{"compound": "CaPb2O2Br2", "space_group": "C2/m", "method": "r2SCAN", "V/N [Å^3/atom]": 24.8}
{"compound": "LiCdTeBr", "space_group": "Pmn2_1", "method": "r2SCAN", "formation energy [eV atom⁻¹]": -1.07}
{"compound": "sodium niobium sulfide Na4Nb2S11", "space_group": "C2", "system": "(101) face", "method": "r2SCAN", "specific surface energy [J m⁻²]": 0.13}
{"compound": "GeS2", "space_group": "I-42d", "system": "gallium substitutional on germanium (GaGe)", "method": "r²SCAN, against HSE06's band edges", "acceptor ionisation energy (E_A − E_V) [eV]": 2.21, "ionisation energy of the defect's deepest level with respect to the closer band edge [eV]": 1.85}
{"compound": "CsLaIr4Si4", "space_group": "P4/mmm", "method": "r2SCAN", "rigidity modulus [GPa]": 52, "tensile modulus [GPa]": 128}
{"compound": "thallium zinc cobalt sulfide TlZn8Co15S32", "space_group": "R-3m", "method": "r2SCAN", "rigidity modulus [GPa]": 59, "tensile modulus [GPa]": 150}
{"compound": "CoCu2Be8Al", "space_group": "R3m", "system": "interstitial H", "method": "r2SCAN", "H binding energy (one added atom) [eV]": -0.63, "effective volume of one added hydrogen atom [Å^3]": 3.7, "total magnetic moment of the cell with one extra H atom relative to the pristine cell [μB]": 0.00}
{"compound": "9R-SiC", "space_group": "R3m", "experiment": "SiC (3C, F-43m): smallest direct gap 5.8 eV (X5v-X1c critical point transition, assigned with band calculation, reflectivity); SiC (α, P63mc): density 3.2 g/cm³ (ceramic, sintered)", "method": "HSE06+D3", "calculated smallest direct gap [eV]": 4.47, "mass density [g cm⁻³]": 3.31, "energy above the lowest-energy combination of other phases [meV atom⁻¹]": -352}
{"compound": "lithium magnesium tin phosphide Li2Mg3SnP4", "space_group": "P-3m1", "method": "r2SCAN", "mass density [g cm⁻³]": 2.69, "energy above the lowest-energy combination of other phases [meV atom⁻¹]": 89, "crystal binding energy relative to isolated atoms [eV atom⁻¹]": 3.13}
{"compound": "Tl8Al4Si2Te3Se11", "space_group": "P1", "method": "r²SCAN+rVV10", "mass density [g cm⁻³]": 6.13, "energy above the lowest-energy combination of other phases [meV atom⁻¹]": 32, "crystal binding energy relative to isolated atoms [eV atom⁻¹]": 3.52}
{"compound": "NaZrTi4NbSi10As2", "space_group": "Amm2", "method": "PBEsol", "formation energy [eV atom⁻¹]": -0.66}
{"compound": "BaSi2O5", "space_group": "P2_1/c", "method": "HSE06", "calculated energy band gap [eV]": 6.56}
{"compound": "BaMg2O3", "space_group": "Immm", "system": "(105) surface", "method": "r2SCAN", "specific surface energy [J m⁻²]": 1.12}
{"compound": "Sc-Rh-Pb compound Sc6Rh8Pb3", "space_group": "P3m1", "method": "r2SCAN", "V/N [Å^3/atom]": 17.7}
{"compound": "CuGaAlO2(PO4)", "space_group": "Cc", "method": "HSE06", "calculated energy band gap [eV]": 3.63}
{"compound": "chalcopyrite BeSnAs2", "method": "a fit to the RPA's screening (on r²SCAN's bands)", "range-separation parameter of the model dielectric function [Å⁻¹]": 1.21}